Simulation summary

aqueous Si-Si bond oxidation by H2O2 with added HCl in the SiH2(SiH3)-SiH3 cluster used to model silicon, 3 extra waters included explicitly, relative to the preassociated etchant at 1 M, single-step oxidation path by ωB97M-V/C-PCM//B3LYP-D4 (remark: this method missed its lab check) → log10 k (Eyring, per bond, k in s⁻¹, 25 °C, 1 M preassociated etchant) -11.6
the aqueous cleavage of the Si-O bond of Si(OH)3-OSi(NH2)3 (a cluster model of silicon oxynitride) by water (helped by H3PO4), 3 further explicit waters, etchant at 1 mol/L, associative path by LC-ωPBE-D3(BJ)/SMD//B3LYP-D4 (remark: this method missed its lab check; the change with temperature is unreliable) → log10(k_Eyring/s⁻¹) per bond at 80 °C with 1 mol/L etchant 0.7, log10(k_Eyring/s⁻¹) per bond at 160 °C with 1 mol/L etchant 2.3
aqueous-phase splitting of the Ga(OH)2(H2O)-OZn(OH)(H2O)2 cluster at its Ga-O linkage by H3PO4 (model for IGZO, ITO and other In, Ga, Zn or Sn oxides), 3 additional explicit water molecules, 1 M etchant, direct pathway without adduct formation by LC-ωPBE-D3(BJ)/SMD//B3LYP-D4 (remark: this method missed its lab check; the change with temperature is unreliable; another path, with a much lower barrier, may be taken instead; the metal has fewer neighbors than in many solids, so may react far more easily than its film; the metal may hold too few waters; ωB97M-V's barriers on metals are below measured ones; forms with a further bridge, which can be much lower, were left out) → log10(k_Eyring/s⁻¹) per bond at 80 °C with 1 mol/L etchant 6.7, log10(k_Eyring/s⁻¹) per bond at 160 °C with 1 mol/L etchant 7.8
hydrolysis of the Ge–O bond of Ge(OH)3-OSiH3 (a cluster model of SiGe oxide) in aqueous solution, no further explicit waters, etchant at 1 mol/L, direct path with no adduct by DLPNO-CCSD(T)/CBS//B3LYP-D4 plus ωB97M-V/SMD solvation (remark: this method missed its lab check; the change with temperature is unreliable) → log10(k_Eyring/s⁻¹) per bond at 80 °C in pure water -6.1, log10(k_Eyring/s⁻¹) per bond at 160 °C in pure water -3.6
cleavage of the In–N bond by HCl in water for the InF2(H2O)-NHIn(OH)2(H2O) cluster model of InN, reactants plus 3 explicit H2O, preformed etchant complex conc. 1 M, incoming group attaches to the metal first by PBE0-D3(BJ)/SMD//B3LYP-D4 (remark: this method missed its lab check; the change with temperature is unreliable; the metal has fewer neighbors than in many solids, so may react far more easily than its film; the metal may hold too few waters; ωB97M-V's barriers on metals are below measured ones; forms with a further bridge, which can be much lower, were left out) → log10 k (Eyring, per bond, k in s⁻¹, 80 °C, 1 M preassociated etchant) 2.4
cleavage of the Ga–P bond by H3PO4 in water for the Ga(OH)2(H2O)-PH2 cluster model of GaP, no further explicit solvent waters, etchant at 1 M, metal binds the new group first by PBE0-D3(BJ)/SMD//B3LYP-D4 (remark: this method missed its lab check; the change with temperature is unreliable; the metal has fewer neighbors than in many solids, so may react far more easily than its film; the metal may hold too few waters; ωB97M-V's barriers on metals are below measured ones) → log10(k_Eyring/s⁻¹) per bond at 80 °C with 1 mol/L etchant 5.6, log10(k_Eyring/s⁻¹) per bond at 160 °C with 1 mol/L etchant 6.9
cleavage of the Ta–O bond by HF in water for the TaO(OH)2-OTaO(OH)2 cluster model of Ta2O5, 4 additional explicit water molecules, 1 M etchant, pathway in which the metal first binds the incoming group by ωB97M-V/C-PCM//B3LYP-D4 (remark: this method missed its lab check; the change with temperature is unreliable; the vibrations don't confirm a saddle; the metal has fewer neighbors than in many solids, so may react far more easily than its film; the metal may hold too few waters; ωB97M-V's barriers on metals are below measured ones; forms with a further bridge, which can be much lower, were left out) → log10(k_Eyring/s⁻¹) per bond at 80 °C with 1 mol/L etchant -0.3
the aqueous cleavage of the Si-Ge bond of Si(OH)3-Ge(SiH3)3 (a cluster model of SiGe) by water, 3 further explicit waters, in pure water, associative path by r2SCAN-D4/SMD//B3LYP-D4 (remark: this method missed its lab check; the change with temperature is unreliable; ωB97M-V's barriers for Ge and SiGe are far above those from measured etch rates) → log10(k_Eyring/s⁻¹) per bond at 80 °C in pure water 3.4, log10(k_Eyring/s⁻¹) per bond at 160 °C in pure water 3.6
aqueous cleavage of the Si-N bond of Si(OSi(OH)3)(OH)2-NHSiH3 (a cluster model of nitride with silica on it) by HF2⁻ with NH4⁺, microsolvated by 3 additional H2O, c(preassociated etchant) = 1 mol/L, associative path by LC-ωPBE-D3(BJ)/SMD//B3LYP-D4 (remark: this method missed its lab check; the change with temperature is unreliable; ωB97M-V's Si-N barriers are far below those from measured etch rates) → log10 k (Eyring, per bond, k in s⁻¹, 80 °C, 1 M preassociated etchant) 4.4
the aqueous cleavage of the Al-N bond of Al(OH)2(H2O)-NHAl(OH)2(H2O) (a cluster model of AlN) by NH3, 3 further explicit waters, etchant at 1 mol/L, a path on which the metal first binds the new group by r2SCAN-D4/SMD//B3LYP-D4 (remark: this method missed its lab check; the metal has fewer neighbors than in many solids, so may react far more easily than its film; the metal may hold too few waters; ωB97M-V's barriers on metals are below measured ones; forms with a further bridge, which can be much lower, were left out) → log10(k_Eyring/s⁻¹) per bond at 25 °C with 1 mol/L etchant 2.4
the aqueous cleavage of the B-N bond of B(NH2)2-NHB(NH2)2 (a cluster model of boron nitride) by HF, 3 further explicit waters, etchant at 1 mol/L, associative path by LC-ωPBE-D3(BJ)/SMD//B3LYP-D4 (remark: this method missed its lab check; the change with temperature is unreliable; probably overstates the barrier, as another protonated group would leave first) → log10(k_Eyring/s⁻¹) per bond at 80 °C with 1 mol/L etchant 5.9
breaking of the Al-N bond in a cluster model of AlN, Al(NH2)2(NH3)-NHAl(NH2)2(NH3), on reaction with HF2⁻ in the aqueous phase, 3 additional explicit water molecules, 1 M etchant, pathway in which the metal first binds the incoming group by r2SCAN-D4/SMD//B3LYP-D4 (remark: this method missed its lab check; the change with temperature is unreliable; the metal has fewer neighbors than in many solids, so may react far more easily than its film; the metal may hold too few waters; ωB97M-V's barriers on metals are below measured ones; forms with a further bridge, which can be much lower, were left out) → log10(k_Eyring/s⁻¹) per bond at 80 °C with 1 mol/L etchant 6.2